First-principles data

formula, space group, case, method, remark, result
ordered Ti3Al0.5Ga0.5N, #38, lattice parameters set to Zr6AlGaN2 values, MS1, -, density of states N(E) averaged over approximately EF ± 0.2 eV 0.712 states/eV per atom
GaNiPt2, #123, -, WC, -, density of states N(E) averaged over approximately EF ± 0.2 eV 0.946 states/eV per atom; Fermi-surface average of vF 2.689 10⁵ m/s; largest atomic spin magnetic moment 0.001 μ_B
PtCo5, P-62m, -, HSE06, -, density of states N(E) averaged over approximately EF ± 0.2 eV 0.433 states/eV per atom; spin polarisation of the electronic states near the Fermi level -50.55 %; largest atomic spin magnetic moment 2.097 μ_B
Al2Cu2PtRu, #42, -, r2SCAN, -, density of states N(E) averaged over approximately EF ± 0.2 eV 0.479 states/eV per atom
NSc2TiZn, #123, -, LDA, -, density of states N(E) averaged over approximately EF ± 0.2 eV 0.503 states/eV per atom
BaRh2S6, #162, -, r²SCAN+SOC, -, density of states N(E) averaged over approximately EF ± 0.2 eV 0.471 states/eV per atom
Cd3SnTe4, #221, -, r²SCAN-L, -, density of states N(E) averaged over approximately EF ± 0.2 eV 0.185 states/eV per atom
CuRuW2, #123, -, LDA, -, density of states N(E) averaged over approximately EF ± 0.2 eV 0.595 states/eV per atom; Fermi-surface average of vF 4.811 10⁵ m/s
Cr5Ta, #65, -, rev-vdW-DF2, -, density of states N(E) averaged over approximately EF ± 0.2 eV 0.630 states/eV per atom
CrV3P4, Pm, on the lattice of CrMn3P4, r2SCAN, -, density of states N(E) averaged over approximately EF ± 0.2 eV 0.501 states/eV per atom
Cr3Au, Pm-3n, -, LDA (VWN), -, density of states N(E) averaged over approximately EF ± 0.2 eV 1.165 states/eV per atom
Mo3Nb3W, #42, -1.5% strain applied along the [010] axis, PBEsol, -, density of states N(E) averaged over approximately EF ± 0.2 eV 0.591 states/eV per atom; strain energy Es 2.944 meV per atom; uniaxial stress σ (positive in tension) -3.764 GPa
Ag4InSn2Sb, I4/mmm, -, HSE06, -, density of states N(E) averaged over approximately EF ± 0.2 eV 0.435 states/eV per atom
InPd2Te, #187, -, PBEsol, -, density of states N(E) averaged over approximately EF ± 0.2 eV 0.510 states/eV per atom; Fermi-surface average of vF 5.341 10⁵ m/s
Ni2CoAl3, P4/mmm, -, HSE06, -, density of states N(E) averaged over approximately EF ± 0.2 eV 0.244 states/eV per atom
BiIn, #129, -, mBEEF, "doubtful: the k-mesh, or the interpolation on it, may be too coarse", density of states N(E) averaged over approximately EF ± 0.2 eV 0.231 states/eV per atom; Fermi-surface average of vF 6.434 10⁵ m/s
ordered Al0.25Ga0.75As0.25Sb0.75, #156, "biaxial ε∥ = -2%, (0001) plane", PBEsol, -, density of states N(E) averaged over approximately EF ± 0.2 eV 0.031 states/eV per atom; strain energy Es 9.341 meV per atom; average of the two in-plane principal stresses (tension taken as positive) -2.718 GPa
Bi2GeLa, #123, -, PBEsol, doubtful, density of states N(E) averaged over approximately EF ± 0.2 eV 0.650 states/eV per atom; Fermi-surface average of vF 6.483 10⁵ m/s
GePdPt, #186, "ε_biax = +2.4% in the (0001) plane, all other strains zero", r2SCAN, -, density of states N(E) averaged over approximately EF ± 0.2 eV 0.341 states/eV per atom; strain energy Es 22.41 meV per atom; average of the two in-plane principal stresses (tension taken as positive) 8.838 GPa
W2Ir3Ni3, P-6m2, -, MS0, -, density of states N(E) averaged over approximately EF ± 0.2 eV 0.739 states/eV per atom
In2Ni3, #164, -, LDA, -, density of states N(E) averaged over approximately EF ± 0.2 eV 0.809 states/eV per atom
PbTh, #221, -, MVS, -, density of states N(E) averaged over approximately EF ± 0.2 eV 1.667 states/eV per atom
Ag3Cd, #221, -, r²SCAN+D3(BJ), -, density of states N(E) averaged over approximately EF ± 0.2 eV 0.261 states/eV per atom; Fermi-surface average of vF 13.35 10⁵ m/s
TiAl3-type InPd3, #139, -, HSE06, -, density of states N(E) averaged over approximately EF ± 0.2 eV 0.279 states/eV per atom; Fermi-surface average of vF 9.288 10⁵ m/s